1. Cu4BiSb3S8 (space group Pm): HSEsol (remark: doubtful: it includes the strain energy of another functional's geometry) energy of mixing ΔE_mix (reference states: CuBiS2 and CuSbS2, both in space group Pnma) 1.420 meV atom⁻¹